compound  case  method  remark  result
Si(110) surface with each topmost Si atom bonded to one H atom  etch step (*Si)(*SiH)2SiCl + HCl(g) → (*Si)(*SiH)SiCl2 + *SiH2 (HCl breaking the Si-Si chain bond), 1.25 nm² supercell  rev-vdW-DF2//r2SCAN+rVV10  r2SCAN+rVV10 missed its lab check on barriers  activation barrier relative to the adsorbed reactants 1.90 eV; TS energy relative to isolated reactants 1.70 eV; activation energy of the reverse reaction 0.87 eV
amorphous SiO$_{2}$ (4.1 F nm⁻²)  ligand transfer F* + SiCl2(CH3)2 → Cl* + SiFCl(CH3)2, which hands Cl to a top Si atom (originally bonded to 3 O and 1 F), surface unit cell of 1.45 nm²  rev-vdW-DF2//r2SCAN+rVV10  r2SCAN+rVV10 missed its lab check on barriers; one patch of a glass that a learned potential made  activation barrier relative to the adsorbed state 1.80 eV; transition state energy with respect to the separated reactants 1.33 eV; reverse barrier height referenced to the adsorbed products 1.40 eV; overall barrier including desorption (largest rise from any state to a later one) 1.80 eV